Calculated properties

| crystal | symmetry | system | functional | direction-averaged surface stress (tensile positive) [N/m] |
|---|---|---|---|---|
| La3NiPd | C2/m | (100) surface, ending in La over Pd | r2SCAN | 0.3 |
| MoCoP | Pnma, orthorhombic | (001) face, outermost layer Mo, subsurface P | r2SCAN | 2.2 |
| HfMnGe | P$\bar{6}$2m, hexagonal | (10$\bar{1}$0) face, outermost layer Hf, subsurface Ge | r2SCAN | 0.4 |
| LaYMn$_4$Ge$_4$ | P4/mmm, tetragonal | (101) face, outermost layer 2 Ge, subsurface 2 Mn | r2SCAN | 0.8 |
| Ca$_2$Pt$_2$Ga | C2/c, monoclinic | (11$\bar{1}$) face, outermost layer CaGa, subsurface Pt | r2SCAN | 0.9 |
| BaAu$_5$ | P6/mmm, hexagonal | (10$\bar{1}$0) face, outermost layer a half-occupied layer of BaAu, subsurface Au | r2SCAN | 1.3 |
| LuIr$_3$B$_2$ | P6/mmm, hexagonal | (0001) face, outermost layer a half-occupied layer of LuB$_2$, subsurface 3 Ir | r2SCAN | -2.1 |
| In$_3$CrF$_6$ | R$\bar{3}$, rhombohedral | (01$\bar{1}$2) face, outermost layer In, subsurface F | r²SCAN+U | 0.3 |